Calculated properties

* PtHf₃ in Cmcm, No. 63: HSE06 DOS within ~0.2 eV of EF 0.721 states/eV per atom
* Ni₈Ge in I4/mmm, No. 139: SevenNet-l3i5 (machine-learned potential) modulus of rigidity (Hill average) 67.57 GPa, Hill-averaged Young's modulus 181.9 GPa, C11 319.6 GPa, C12 111.4 GPa, C13 168.9 GPa, C33 239.7 GPa